[LDA] (110) Zr5C2N3 surface (I4/mmm, no. 139), 6.9 Å thin film: density of states within about 0.2 eV of the Fermi level = 0.272 states/eV per atom
[SevenNet-0 (machine-learned potential)] Sr2LaSbO6 (P21/c, no. 14), neutral vacant Sr site, 40-atom simulation cell, with respect to the elemental phases: formation energy = 7.03 eV
[PBEsol] TlGeI3 (Pnma), (010) surface, 8.6 Å film: surface energy = 0.17 J/m2
[PBEsol] Sr2CN2ClBr (Cm, no. 8), S-for-Cl substitution, 1 out of 6: net spin moment of the cell = 1 μB
[PBEsol] CoPtNiAl (R3m), (11-20) surface, 4.0 Å film: density of states within about 0.2 eV of the Fermi level = 1.012 states/eV per atom, spin polarisation near the Fermi level = -56.26 %, largest spin moment on one atom = 1.709 μB
[HISS] SrRhF6 (R-3m, no. 166), neutral native F interstitial, 24-atom supercell: net spin moment of the cell = 2 μB, largest spin moment on one atom = 0.708 μB
[r2SCAN+SOC] YPd2Sn2 (P4/nmm), (100) surface, 4.4 Å film: work function = 4.11 eV
[HSE06] (100) TlCuBiCl6 surface (C2, no. 5), 13.8 Å thin film: surface energy = 0.13 J/m2
[HSE06] (100) Hg5SeTe4 surface (I-4, no. 82), 10.2 Å thin film: calculated band gap = 1.93 eV
[r2SCAN] (110) MgZnSe2 surface (I-42d, no. 122), 8.2 Å thin film: calculated band gap = 2.93 eV
[PBEsol] (001) V2Pd5 surface (C2/c, no. 15), 3.5 Å thin film: density of states within about 0.2 eV of the Fermi level = 1.193 states/eV per atom, spin polarisation near the Fermi level = 35.18 %, largest spin moment on one atom = 1.646 μB
[HSE06] In2AlAs3 (P63mc), (10-10) surface, 7.3 Å film: surface energy = 0.50 J/m2
[r2SCAN+rVV10] (010) RhSbO4 surface (P21/c, no. 14), 9.2 Å thin film: electron affinity = 5.70 eV
[HSE06] Sc4InGa3N8 (P3m1, no. 156), neutral vacant Ga site (site 2 of 3), 48-atom supercell: net spin moment of the cell = 3 μB, largest spin moment on one atom = 0.542 μB
[MGGAC] InAl4PSb4 (I-4), (100) surface, 9.6 Å film: calculated band gap = 0.93 eV
[PBEsol] Ta4Ga2C, (100) film, about 7 Å thick (on the ordered crystal's own axes): density of states within about 0.2 eV of the Fermi level = 0.667 states/eV per atom
[vdW-DF-cx] Ba2AuZn3 (Fmmm, no. 69), Cd-for-Au substitution, 1 out of 4: density of states within about 0.4 eV of the Fermi level = 0.648 states/eV per atom
[PBEsol] Ge13Si (R3, no. 146): calculated gap between filled and empty levels = 0.151 eV
[MACE-MPA-0 (machine-learned potential)] Ga2Al3O8 (C2/m, no. 12): bulk modulus = 157 GPa
[HISS+SOC] (11-20) Ba2AuP surface (R3m, no. 160), 11.4 Å thin film: calculated smallest direct gap = 1.277 eV
[PBEsol] (311) PtAg3 surface (Pm-3m, no. 221), 7.3 Å thin film: density of states within about 0.2 eV of the Fermi level = 0.343 states/eV per atom
[r2SCAN] (100) BaCrS2 surface (P4/nmm, no. 129), 4.5 Å thin film: work function = 3.37 eV
[HSE06] trinickel carbide (R-3c, no. 167): density of states within about 0.4 eV of the Fermi level = 0.360 states/eV per atom
[LDA] double perovskite Cs2NaSbCl6, neutral vacant Cl site, 40-atom supercell: net spin moment of the cell = 1 μB, largest spin moment on one atom = 0.674 μB